DFT results

otherwise clean Si(001)-(2×1) with all first-layer atoms being Ge, reaction SiCl3* → SiCl2* + Cl* (decomposition of an adsorbed fragment; the group's Cl moves to a surface Ge atom that is two bonds from its site, and its Si atom bonds to a surface Ge atom that is two bonds from its site) at the two atoms of one dimer (Ge-SiCl3 and Ge-Cl), A = 2.36 nm² per surface cell
functional: r²SCAN+rVV10
remark: a state with two lone dangling bonds may have a lower, spin-polarized form
difference in zero-point energy between products and reactants (products minus reactants): 0.00 eV

interstitial hydrogen in amorphous indium gallium zinc oxide (In:Ga:Zn = 3:1:2), mean over sites, EF = Ec, versus ½H2
functional: HSE06
remark: a learned potential made the glass; not checked against measurements
energy of formation for charge state +1: -0.99 eV
energy of formation at charge -1, taking only the hydride form for charge -1: 1.25 eV